Simulation summary

Crystal	Space group	Method	Remark	Relative permittivity ε_r (electronic contribution, averaged over directions)	Directionally averaged long-wavelength refractive index
Au₄Se₄Br₃F	P1	r²SCAN	doubtful	7.565	2.750